First-principles data

DFT-PBE predicts that InGaAsP (P1) has a density of 4.827 g/cm³, a mean distance to the nearest neighbour of 2.475 Å, a lattice constant a of 7.938 Å, a lattice constant b of 7.941 Å and a lattice constant c of 8.256 Å.
DFT (LDA) predicts that GaInSb2 (P3m1) (+1% biaxial strain in the (0001) plane) has a lattice constant a of 4.454 Å, a lattice constant c of 7.259 Å, a density of 5.701 g/cm³, a mean distance to the nearest neighbour of 2.684 Å, a shortest distance from Sb to its first shell of neighbours of 2.638 Å and a longest distance from Sb to its first shell of neighbours of 2.801 Å.
revPBE+D3(BJ) gives 1T-SnS$_{2}$ ((0001) biaxial strain, ε$_{∥}$ = -3.6%, ε$_{⊥}$ = 0) an energy relative to the unstrained cell of 32.83 meV/atom and a mean in-plane stress, positive in tension of -7.377 GPa.
DFT-PBEsol gives TiRuSrBaO$_{6}$ (P4$_{2}$/mmc) (remark: doubtful) a density of states within about 0.4 eV of the Fermi level of 0.389 states/eV per atom and a largest spin moment on one atom of 0.099 μB.
DFT (r2SCAN) gives Li2VSe2 (P-4m2) (P-4m2 order with 67% unlike pairs) a net magnetic moment of 0.60 μB/atom.
DFT-PBEsol gives GeSi$_{3}$O$_{8}$ (C2/m) (remark: without LO-TO splitting) a highest zone-center phonon frequency of 897 cm-1.
WC gives Al5AsSb4 (R3m) a hole mass (harmonic mean over directions) of 0.180 m_e.
DFT-PBE gives intermetallic RuAl$_{2}$ (I4/mmm) (pressurized to 5 GPa) a volume of 13.6 Å³/atom.
DFT-PBE gives SnSi3 (Pmma) (on the lattice of GeSi3) a density of states within about 0.2 eV of the Fermi level of 0.124 states/eV per atom.
DFT (r2SCAN) gives Cu2AuSb (F-43m) a density of states within about 0.2 eV of the Fermi level of 0.407 states/eV per atom and a mean Fermi velocity of 5.475 10⁵ m/s.
PBE+D3(BJ) gives Pb$_{3}$SiGe$_{4}$ (P3m1) a formation energy of 0.31 eV/atom.
MACE-MPA-0 (machine-learned potential) predicts that the lanthanum lead tin oxide La$_{2}$PbSnO$_{6}$ (R-3) ([11-20] axis strained uniaxially by +2.4%) has a volume of 16.8 Å³/atom.
As measured, unstrained ZnTe (zinc blende, F-43m) has a band gap of 2.25 eV. HSE06@PBE gives ZnTe (F-43m) (+0.5% biaxial strain in the (110) plane) a theoretical smallest direct gap of 2.156 eV.
PET-OMAD-S (machine-learned potential) predicts that AlB2-type YB$_{2}$ (P6/mmm) ([1-100] axis strained uniaxially by +0.75%) has an energy relative to the unstrained cell of 0.561 meV/atom and a uniaxial stress, positive in tension of 2.100 GPa.
DFT-PBEsol predicts that GeScSbSe4 (I-4m2) (+2.4% uniaxial strain along [001]) has a lattice constant a of 5.545 Å, a lattice constant c of 11.21 Å, a density of 5.351 g/cm³, a mean distance to the nearest neighbour of 2.735 Å, a shortest distance from Ge to its first shell of neighbours of 2.773 Å and a longest distance from Ge to its first shell of neighbours of 2.918 Å.
DFT (LDA) gives the lead bismuth tantalum oxide Pb$_{2}$BiTaO$_{6}$ (Amm2) a mean electron effective mass of 0.58 m_e.